Computed values

| crystal | space group | system | functional | atomic volume [A^3/atom] |
|---|---|---|---|---|
| HgZn3S4 | Pm | at 4.5 GPa | Stillinger-Weber (force field) | 20 |